Calculated properties

compound	space group	case	theory	remark	unpaired electrons (charge +4)	unpaired electrons (charge +3)	local moment on the Mo atom (charge +4, in its PAW sphere) [μB]	local moment on the Mo atom (charge +3, in its PAW sphere) [μB]
ordered inverse spinel zinc orthostannate	P4_122	molybdenum interstitial (Mo_i)	DFT (r2SCAN)	the spin is unsure; a lower state may be missing; the guest may have taken a host atom's site	2	3	1.71	2.53